crystal & symmetry & case & theory & remark & result \\
\hline
+0.15%-strained GaAs with germanium doping of 4×10¹³ cm⁻³ & - & - & VASP (PBEsol) & - & binding energy E$_b$ 27.1 meV; square root of the mean-square radius 3.94 nm \\
GaAs: GaAs with 2 N and 1 H added, and 2 As and 1 Ga removed, in charge state −2, structure 5d473d & - & - & our DFT code (PBEsol) & - & energy relative to the starting structure 0.02 eV \\
CoAl3O6 & R3 & (0001) surface, no spin & r²SCAN & may be polar & E$_{surf}$ 2.2 J/m^2 \\
monoclinic Be$_2$SiO$_4$ & P2$_1$/c & - & r²SCAN & - & net magnetization 0.0 μ_B/atom \\
tetragonal Fe$_2$B & I4/mcm & interstitial hydrogen atom ($\mathrm{H_{i}}$) & r²SCAN & - & binding energy of a single interstitial H atom -0.52 eV; lattice volume expansion due to a single hydrogen interstitial 2.2 Å3; change in total magnetization of the cell upon insertion of one H atom -0.53 μ_B; decrease in total magnetic moment on adding one H atom 0.53 μ_B \\
SnSe with 10^20.42 sodium dopant atoms per cubic centimetre, synthesized at 700 °C with the anion share set to 1 & - & - & HSE (33% exact exchange) defect energies in mass action & - & log₁₀ of the free-hole density n$_h$ in cm⁻³ 20.41; log10 of the number of compensating elementary charges per cm³ 18.48; supersaturation in energy terms 0.145 eV \\
Cu2Al2SeS3 & Pm & - & HSE06+D3 & - & computed minimum direct energy gap 2.51 eV; calculated density 3.96 g/cm3; formation energy ΔE$_{cp}$ relative to the most competing phases 24 meV per atom \\
monoclinic HgBi$_2$S$_4$ & C2/m & - & r2SCAN+rVV10 & - & interlayer slip barrier per unit area 3.94 meV/Å²; interlayer sliding barrier (at the harder gap if there are two) 3.94 meV/Å² \\
monoclinic ReTaO$_6$ & C2 & - & r2SCAN+rVV10 & - & net magnetization 0.0 μ_B/atom \\
tetragonal V$_2$HfN & P4/nmm & (001) surface & r2SCAN+rVV10 & - & electron work function 2.7 eV \\
rhombohedral SnPbF$_6$ & R$\bar{3}$ & - & r2SCAN+rVV10 & - & calculated density 6.95 g/cm3; formation energy ΔE$_{cp}$ relative to the most competing phases -50 meV per atom; cohesive energy 4.22 eV per atom \\
YCuSe2 & P3m1 & - & HSE06 & - & computed minimum direct energy gap 2.49 eV \\
tetragonal Pd$_2$NpGe$_2$ & I4/mmm & - & r²SCAN & - & calculated density 10.55 g/cm3; formation energy ΔE$_{cp}$ relative to the most competing phases -19 meV per atom; cohesive energy 4.78 eV per atom; total DOS at the Fermi energy 0.52 per eV per atom \\
CrB-type SrGe & Cmcm & - & PBE & - & enthalpy of formation -0.6 eV per atom \\
Rb2LiGaF6:Cr³⁺ at 1 GPa & - & - & our DFT code and PySCF (cRPA) & - & ²E energy 1.539 eV; ⁴T_2 absorption energy 1.729 eV; luminescence photon energy ħω_em 1.539 eV \\
Ga3InAs4 at +0.45% strain & - & - & golden rule with model ε(q) on k·p from HSE with spin-orbit coupling, exact exchange interpolated by composition & - & log10 of the direct Auger recombination coefficient for electrons -30.25 cm⁶/s \\